Calculations on SrPbFeBiO6 [F-43m, #216] with r2SCAN (remark: not the ground state; doubtful: the run may have ended in a false, metastable or unconverged electronic or spin state) yield a volume of 13.5 Å³/atom.
Calculations on Cd4SnTe5 (cadmium tin telluride) [I4/mmm, #139] (using the Ca4SnTe5 cell parameters) with PBEsol (remark: without LO-TO splitting) yield a highest zone-center phonon frequency of 94 cm-1.
With HSE06, we obtain for CsGaTe2 (cesium gallium telluride) [C2, #5] a calculated smallest direct gap of 2.420 eV.
With HSE06, we obtain for TiNiSi4 (titanium nickel silicide) [R-3m, #166] (uniaxial [11-20] strain of +0.75%) a volume of 14.5 Å³/atom.
Calculations on NbRuIr2 intermetallic [P4/mmm, #123] with PET-MAD-S 1.6 (machine-learned potential) yield a shear modulus (Hill average) of 165.7 GPa, a Young's modulus (Hill average) of 411.2 GPa, an elastic constant C11 of 413.0 GPa, an elastic constant C12 of 202.6 GPa, an elastic constant C13 of 181.9 GPa and an elastic constant C33 of 419.4 GPa.
With r²SCAN+D3(BJ), we obtain for CaC2N2Se2 [C2/c, #15] (uniaxial [010] strain of +1.2%) an energy relative to the unstrained cell of 0.322 meV/atom and a uniaxial stress, positive in tension of 0.473 GPa.
Calculations on Ti2InGa intermetallic [P4/mmm, #123] with WC yield a density of states within about 0.2 eV of the Fermi level of 0.747 states/eV per atom and a mean Fermi velocity of 3.301 10⁵ m/s.
With r²SCAN+rVV10, we obtain for orthorhombic CuGeO3 [Pmma] (+1% biaxial strain in the (001) plane, other dimensions held) (remark: not the ground state) a net magnetic moment of 0.20 μB/atom.